compound & symmetry & case & theory & remark & result \\
\hline
SrRh6As4 & P-6m2 & r2SCAN structure & r2SCAN+SOC + Boltzmann transport with a constant mean free path & the same calculation in r2SCAN missed its lab check; a component's sign depends on the scattering that is assumed & ordinary weak-field Hall coefficient at 295 K (negative if electron-like) (field along a) -1.25 ×10⁻¹⁰ m³/C; ordinary weak-field Hall coefficient at 295 K (negative if electron-like) (field along c) 0.702 ×10⁻¹⁰ m³/C; ordinary weak-field Hall coefficient at 295 K (negative if electron-like) (averaged over directions) -0.601 ×10⁻¹⁰ m³/C \\
free-standing HfO2 slab (parent phase: monoclinic P21/c, orientation: (100), cation layers: 6) & - & both in-plane lattice parameters strained by +1.5%, bare faces & r2SCAN+rVV10 & not checked against measurements & mean cation Bader charge in cation layer 1 (counted from the surface, mean of both faces) 2.57 e; mean cation Bader charge in cation layer 2 (counted from the surface, mean of both faces) 2.64 e; mean cation Bader charge in cation layer 3 (counted from the surface, mean of both faces) 2.65 e \\
α-AlF3(01-12) with one added AlF3 unit & - & ligand transfer F* + AlH(CH3)2 → H* + AlF(CH3)2, which hands H to the added Al atom (originally bonded to 5 F), 1.92 nm² cell & RPBE//r2SCAN+rVV10 & r2SCAN+rVV10 missed its lab check on barriers; a lower path may exist; no saddle was found; the barrier may be largely the molecule's release from another site & activation barrier (from the adsorbed state) 1.16 eV \\
gaseous Ru(NH2)⁻ & - & triplet, anion of: amidoruthenium & B2GP-PLYP-D3(BJ)//ωB97X-D3(BJ) & a ground state's spin is unsure & electronic energy of the quintet relative to the triplet -0.04 eV \\
cyclo[CH(O)CHCHCHCHCH]* → cyclo[CCHCH(O)CHCHCH]* + H* on Mo(321) & - & - & rev-vdW-DF2 & - & C-H distance in the transition state (breaking bond) 1.61 Å; magnitude of the transition state's imaginary frequency (rigid slab) 795 cm-1; net Bader charge on the adsorbate in the transition state -2.02 e; zero-point correction to the forward barrier -0.18 eV \\
near-interface Si dangling bond with three Si back-bonds at HfSiO4/Si(001) & - & 0.6 Å into the silicon from its lower (001) interface with HfSiO4 (interface 2) & r2SCAN meta-GGA & one site in one model; one charge is only metastable; the same calculation in HSE06 failed its lab check & transition level above valence band of Si (+1/0) -0.18 eV \\
porous organosilica glass (SiCOH) with Me/Si = 2/3 (simulation cell: Si27C18O45H54) & - & reaction Si-O + HCl → Si-Cl + H-O of one molecule with one Si-O bond, one bond chosen as representative, 1.62 Å long, coordination 3 O + 1 C at the attacked Si and 2 Si at the leaving O, angle at that O 150° & rev-vdW-DF2 on r2SCAN+rVV10 geometries & not checked against measurements; the glass is a bond-switching model & energy of the molecule beside the bond before it reacts (relative to the free gas and the empty glass) -0.41 eV \\
TiCpCl2 adsorbed on Si/Ti-terminated C54-TiSi2(131) (axes a < b < c) & - & - & rev-vdW-DF2 & - & shortest bond from adsorbate Ti to surface Si 2.62 Å; shortest bond from adsorbate Ti to surface Ti 3.30 Å; shortest bond from adsorbate Cl to surface Ti 2.36 Å; longest Ti-C bond length within the adsorbate 2.40 Å; longest C-C bond length within the adsorbate 1.43 Å; longest Ti-Cl bond length within the adsorbate 2.46 Å \\
SiO2/Si(001) interface (model 4) & - & Si dangling bond (backed by three Si, a centre of the Pb family) near the interface, located in Si, interface 1 at a distance of 1.3 Å & HSE06 hybrid DFT & one site in one model; this method missed its lab check & isotropic Si-29 hyperfine coupling of the atom with the most spin (charge state 0) -253.5 MHz \\
amorphous multicomponent oxide with In, Ga and Zn cations in a mole ratio of 1:1:2 & - & O atom (bonded to 3 In and 1 Zn; 3.98 Å from the defect) at interstitial H (charge +1; as a hydroxyl; nearest metals Zn at 2.5 Å, Zn at 2.6 Å, In at 2.8 Å, Zn at 2.8 Å and Zn at 2.9 Å) & r2SCAN meta-GGA & such values missed their lab check; a learned potential made the glass & quadrupole coupling C_Q of ¹⁷O -2.53 MHz; field-gradient asymmetry η 0.65 \\
hydroxylated w-ZnO(0001) with 5.6 bridging OH nm⁻² & - & reaction SiMe3(NMe2) → SiMe3* + NMe2* (SiMe3(NMe2) = (dimethylamino)trimethylsilane), in-plane cell area 1.08 nm², pressure of the gas 10 Pa & transition-state theory on r2SCAN+rVV10 & this method missed its lab check on sticking probabilities; other bonds change too; the polar slab has an unscreened field; the saddle may be that of another motion & log10 of the reverse rate constant in s⁻¹ (250 °C) -2.1 \\
reaction Ni(dmap)2* → Ni(CH3N(CH3)CH2C(CH3)O)(dmap)* + H* on Al/Ni-terminated NiAl(110) & - & dmap: 1-dimethylamino-2-propoxide & optB88-vdW//rev-vdW-DF2 & this method puts whole depositions too far uphill & reaction energy (each species adsorbed separately) -0.40 eV \\
gaseous cyclo[CH(SiI3)CHCHCHCH] & - & 10 Pa mixed with 100 Pa of N2 & unimolecular rate theory on r2SCAN-D4//PBE0-D3(BJ) & the same calculation in ωB97M-V missed its lab check on main-group rates; faster routes may be missing & log10 of an upper bound on the total one-step unimolecular decomposition rate in s⁻¹ (100 °C) -14.5; log10 of an upper bound on the total one-step unimolecular decomposition rate in s⁻¹ (200 °C) -7.1; log10 of an upper bound on the total one-step unimolecular decomposition rate in s⁻¹ (300 °C) -2.4; log10 of an upper bound on the total one-step unimolecular decomposition rate in s⁻¹ (400 °C) 0.9; temperature at which an upper bound on the total one-step unimolecular decomposition rate reaches 0.01 s⁻¹ 310 °C \\
gas-phase dissociative electron attachment e⁻ + PhNMe2 → C8H10N (SMILES [CH2]N(C)c1ccccc1) + H⁻ & - & parent molecule: N,N-dimethylaniline & r2SCAN-D4//ωB97X-D3(BJ) & not checked against measurements & thermochemical threshold energy at 0 K 2.93 eV \\
an isolated pair of neutral H and Au atoms & - & lowest electronic state found, head-on collision, by centre-of-mass energy & scalar-relativistic ωB97M-V & not checked against measurements & distance of closest approach (at 1000 eV) 0.2261 Å; distance of closest approach (at 3000 eV) 0.1319 Å \\
TaN & P-6m2 & - & PBEsol + non-self-consistent spin-orbit coupling on rescaled r2SCAN geometries & not checked against measurements & bulk ballistic conductance per area at 300 K (along [11-20]) 0.0190 ×10¹⁵ S/m² \\
Au (gold) & Fm-3m & Ir solute–vacancy exchange jump into a neighboring Au site, migration path of 2.92 Å, initial-to-final site vector (0, 0.5, 0.5) in crystal coordinates & DFT (PBEsol) & not checked against measurements; may depend on the cell's size & energy barrier 1.56 eV \\
adsorbed CH3NCN on Si-terminated CoSi2(111) & - & - & rev-vdW-DF2 & - & shortest bond from adsorbate N to surface Si 1.79 Å; shortest bond from adsorbate C to surface Co 1.90 Å; shortest bond from adsorbate C to surface Si 2.20 Å; shortest bond from adsorbate N to surface Co 2.17 Å; C-H bond length within the adsorbate 1.10 Å; longest C-N bond length within the adsorbate 1.46 Å \\
4-layer stack of InSe in AbbA BccB AbbA BccB stacking & - & stacking listed bottom to top, anions in uppercase, symmetric dual-gate doping, electronic temperature 300 K, fixed atomic positions & DFT-LDA & not checked against measurements & share of the carriers on layer 3 from the bottom with 1×10¹³ electrons per cm² 0.26; share of the carriers on layer 4 from the bottom with 1×10¹³ electrons per cm² 0.23; share of the carriers on layer 1 from the bottom with 3×10¹³ electrons per cm² 0.25; share of the carriers on layer 2 from the bottom with 3×10¹³ electrons per cm² 0.25; share of the carriers on layer 3 from the bottom with 3×10¹³ electrons per cm² 0.24; share of the carriers on layer 4 from the bottom with 3×10¹³ electrons per cm² 0.25 \\
hydroxylated anatase TiO2(001) [4.7 terminal OH nm⁻², 3.1 OH nm⁻² → F] & - & 1.28 nm² surface cell & r2SCAN+rVV10 & a rebuilt layer, which a real surface needn't reach & mean Bader charge before the modification (surface Ti bonded to 1 F of the added atoms) 2.31 e; mean Bader charge after the modification (surface Ti bonded to 1 F of the added atoms) 2.35 e; mean length of the intact back bonds to O before the modification (surface Ti bonded to 1 F of the added atoms) 1.944 Å; mean length of the intact back bonds to O after the modification (surface Ti bonded to 1 F of the added atoms) 1.945 Å \\
dissociation of TaOCl into TaCl and O in the gas phase & - & - & PBE0-D3(BJ)//ωB97X-D3(BJ) & not checked against measurements; a ground state's spin is unsure; lacks the spin-orbit correction & bond dissociation energy at 0 K 8.22 eV \\
aqueous cleavage of the Si-C bond of Si(OH)3-C≡CH (a cluster model of a low-k film, as made or after a plasma) by F⁻ & - & 3 additional explicit waters, etchant concentration 1 mol/L, associative mechanism, alternative to the lowest-energy path located & PBE0-D3(BJ)/SMD//B3LYP-D4 & this method missed its lab check & Gibbs energy barrier at 25 °C (largest rise from the reactants or any minimum reached first) 58.7 kJ/mol \\
a 2-atom Pt cluster on Ru(0001), with a quarter layer of O in hcp hollows (2×2) & - & lowest form found, unreacted with the surface & DFT (PBEsol) & the same calculation in r2SCAN+rVV10 missed its lab check; rests on an intact structure that is metastable against reacting with the surface; the program warned about an electronic state & binding energy per atom against free atoms (positive if bound) 5.32 eV \\
HF-induced splitting of InF2(H2O)-OIn(OH)2(H2O) (In2O3 model cluster) at its In–O bond with H3O⁺ as co-reactant under aqueous conditions & - & explicit solvation by 3 extra waters, 1 molar etchant in preassociated form, bond from metal to entering group formed first & ωB97M-V/C-PCM//B3LYP-D4 & this method missed its lab check; the change with temperature is unreliable; rough, as its top isn't a saddle; the metal has fewer neighbors than in many solids, so may react far more easily than its film; the metal may hold too few waters; ωB97M-V's barriers on metals are below measured ones; forms with a further bridge, which can be much lower, were left out & log10 of the Eyring rate per bond in s⁻¹ (80 °C, 1 mol/L of preassociated etchant) -2.0 \\
gas-phase reaction AlH3(N(CH3)3) → AlH2(N(CH3)3) + H & - & - & ωB97M-V//PBE0-D3(BJ) in PySCF & not checked against measurements & reaction enthalpy at 298 K 380.9 kJ/mol \\
sinoite (disilicon dinitride oxide) & - & V_Si, total spin moment of 1 μB in the -1 charge state and 0 μB in the -2 charge state, with a metastable structure in the -2 charge state & HISS & one charge is never the lowest (negative U); such values missed their lab check & relaxation energy (charge -1, from the geometry of charge -2) 1.19 eV; Huang Rhys factor (charge -1, from the geometry of charge -2) 16; effective phonon energy (charge -1, along the -1/-2 configuration coordinate) 68 meV; relaxation energy (charge -2, from the geometry of charge -1) 1.24 eV; Huang Rhys factor (charge -2, from the geometry of charge -1) 15; effective phonon energy (charge -2, along the -1/-2 configuration coordinate) 74 meV \\
amorphous In-Ga-Zn oxide (In:Ga:Zn = 3:1:1) & - & Zn atom (bonded to 4 O; to 5 O without the defect; 2.34 Å from the defect) at an O vacancy holding two H (charge +2; as one H on metal and a hydroxyl; the missing O was bonded to 3 In; nearest metals In at 1.8 Å, In at 2.5 Å, In at 2.7 Å, Zn at 3.3 Å and In at 3.5 Å) & LAK on r2SCAN geometries & such values missed their lab check; a learned potential made the glass & quadrupole coupling C_Q of ⁶⁷Zn 31.9 MHz \\
Mo_Ni substitutional defect in amorphous Ni55W45 & - & site average & PBEsol on r2SCAN geometries & not checked against measurements; a learned potential made the glass; only 1 site gave a value; sites were chosen for an easy hop of the host's atom & barrier to hop into a neighbouring Ni vacancy 0.18 eV \\
ZB AlN containing 20.8% scandium (cation basis) & - & fully relaxed Al38Sc10N48 supercell, one special quasi-random structure & HSE06 on r2SCAN+rVV10 geometries & not checked against measurements & highest filled level relative to the wurtzite phase's (aligned at the anions) -0.15 eV; lowest empty level relative to the wurtzite phase's (aligned at the anions) -0.96 eV \\
borophosphosilicate glass with a 3:2:14 molar ratio of boron to phosphorus to silicon (model composition Si28B6P4O75) & - & reaction B-O + HF → B-F + H-O of one molecule with one B-O bond, at one 1.35 Å bond picked for a low transition state, with the attacked B bonded to 3 O, and the leaving O to 1 B and 1 Si at an angle of 155° to the bond, before the molecule comes & r2SCAN+rVV10 & the glass is a bond-switching model & Bader charge of the attacked B 2.43 e; Bader charge of the leaving O -1.63 e \\
gas-phase reaction GaCl2(NEtMe) → GaHCl2 + MeN=CHMe & - & - & CCSD(T)//PBE0-D3(BJ) & not checked against measurements & activation enthalpy at 298 K (one step) 164.7 kJ/mol \\
β-Si3N4(0001) with 6.0 NH2 and 6.0 NH per nm² & - & etch step (*N)2(*NH)Si(NH2) + H2O(g) → (*N)2(*NH)Si(OH) + NH3(g) (H2O replacing NH2), 1.50 nm² cell & transition-state theory on HSE06-D3(BJ)//r2SCAN+rVV10 & r2SCAN+rVV10 missed its lab check on barriers & log10 of the rate of crossing the barrier in s⁻¹ (from the gas at 1 Torr, per free site, 25 °C) -19.8; log10 of the rate of crossing the barrier in s⁻¹ (from the gas at 1 Torr, per free site, 250 °C) -10.6; log10 of the rate of crossing the barrier in s⁻¹ (from the gas at 1 Torr, per free site, 600 °C) -5.6; log10 of the rate constant of crossing the barrier in s⁻¹ (from the adsorbed state, 25 °C) -15.5; log10 of the rate constant of crossing the barrier in s⁻¹ (from the adsorbed state, 250 °C) -3.9; log10 of the rate constant of crossing the barrier in s⁻¹ (from the adsorbed state, 600 °C) 2.3 \\